Computed values

We ran DFT (r2SCAN) on AuNa3Te2 [R-3c, #167] and found that its formation energy is -0.90 eV atom⁻¹.

We ran PET-MAD-S 1.6 (machine-learned potential) on RbLiHgF6 [P312] and found that its cell volume per atom is 17.4 Å^3/atom.

When As4Hf3ScTi4 [I4mm, #107] is calculated with MACE-MPA-0 (machine-learned potential), the Voigt–Reuss–Hill shear modulus is 71.52 GPa, the Hill-averaged Young's modulus is 184.4 GPa, the single-crystal elastic constant C11 is 293.1 GPa, the single-crystal elastic constant C12 is 30.15 GPa, the single-crystal elastic constant C13 is 99.83 GPa and the single-crystal elastic constant C33 is 268.7 GPa.

When O4SbSc [Cmmm, #65] is calculated with WC (remark: doubtful: it includes the strain energy of another functional's geometry), the formation energy is -2.30 eV atom⁻¹.

We ran MN12-SX on LiNbO2 [P63/mmc] (+2% uniaxial strain along [11-20]) and found that its computed direct gap Eg,dir is 2.303 eV.

We ran LDA (VWN) on eta-AuSn4 [Ccce, #68] (+0.8% uniaxial deformation along [001]) and found that its average DOS within approximately ±0.2 eV of the Fermi level is 0.453 states/eV per atom.

We ran DFT (PBEsol) on Na2LiO3 [Cm] and found that its highest zone-center phonon frequency of the computed cell is 881.3 cm⁻¹.

When CuMgSi2Sr [I-4m2, #119] is calculated with DFT (PBEsol) (remark: without LO-TO splitting), the highest-frequency Γ mode without LO–TO splitting is 399 cm⁻¹.

We ran DFT (r2SCAN) on AgAsCa2 [Fm-3m, #225] (remark: without LO-TO splitting) and found that its highest-frequency Γ mode without LO–TO splitting is 188 cm⁻¹.

When Cu6ZnGe [P-6m2] is calculated with SevenNet-0 (machine-learned potential), the cell volume per atom is 12.5 Å^3/atom.

When MgGeP2 [I-42d] (+2% biaxial strain in the (100) plane) is calculated with HISS+SOC, the cell volume per atom is 22.2 Å^3/atom.

We ran r²SCAN+D3(BJ) on CaLa2Hg3 [P4/mmm] and found that its computed VBM–CBM gap is 0.00 eV.

When GeSr2 [Fm-3m, #225] is calculated with DFT (PBEsol) (remark: doubtful: the gap is so narrow that the bands may be inverted), the orientationally averaged effective hole mass (harmonic average) is 0.486 mₑ.

We ran hybrid DFT (HSE06) on Cd3CoNi2Pt6 [C2/m, #12] and found that its average DOS within approximately ±0.4 eV of the Fermi level is 0.282 states/eV per atom, its spin polarization near the Fermi level is -14.25 % and its highest spin moment of any atom is 2.673 Bohr magnetons.

When HgCN2 [R-3m] is calculated with DFT (r2SCAN) (remark: doubtful), the orientationally averaged effective hole mass (harmonic average) is 0.693 mₑ.

We ran PET-OMAD-S (machine-learned potential) on Mg2La2Sb2N [I4/mmm] and found that its lowest optical-branch frequency at the BZ center (negative for an imaginary mode) is 62.84 cm⁻¹.

When Au2Pd2Sn [I4/mmm, #139] is calculated with PET-OMAD-S (machine-learned potential), the formation energy is -0.29 eV atom⁻¹.

When SrLa2Te2F4 [I4/mmm] is calculated with SevenNet-0+D3(BJ) (machine-learned potential), the cell volume per atom is 21.0 Å^3/atom.

When Ca3Mn2O5 [Immm, #71] is calculated with PET-OMat-S (machine-learned potential), the lowest optical-branch frequency at the BZ center (negative for an imaginary mode) is 85.08 cm⁻¹.

We ran DFT (r2SCAN) on GeMn2 [P63/mmc, #194] ((0001) in-plane biaxial strain of +1%, no out-of-plane cell relaxation) and found that its net spin moment is 2.18 Bohr magnetons per atom.

When NiPdW [Cmcm, #63] is calculated with hybrid DFT (HSE06), the average DOS within approximately ±0.2 eV of the Fermi level is 0.477 states/eV per atom.

We ran SCAN+rVV10 on AlVO4 [F-43m] and found that its formation energy is -2.89 eV atom⁻¹.

We ran rigid-ion Morse (force field) on Ni4SnSiO8 [F-43m] (at 4 GPa) (remark: without LO-TO splitting) and found that its highest-frequency Γ mode without LO–TO splitting is 947 cm⁻¹.

We ran DFT (r2SCAN) on NbMoVCrC2 [P4mm] and found that its unit-cell edge length a is 3.109 Å, its length of lattice vector c is 7.134 Å, its density ρ is 7.603 g/cm3 and its average distance from each atom to its closest neighbor is 2.018 Å.